Computed values

Ba4TeSe3 [Pm-3m, #221] was studied in PBE+D4, where its longitudinal speed of sound in a polycrystal equals 3.555 km/s, its transverse speed of sound in a polycrystal equals 2.027 km/s and its elastic Debye temperature equals 200.2 K.